{"compound": "NiAs-type PtSn", "space_group": "P63/mmc", "observed": "formation enthalpy -117 kJ/mol (NiAs type, 298 K)", "method": "optB88-vdW", "energy of formation [eV per atom]": -0.56}
{"compound": "ZrGeTe4", "space_group": "Cmc2_1, No. 36", "method": "PBE+D3", "energy of formation [eV per atom]": -0.52}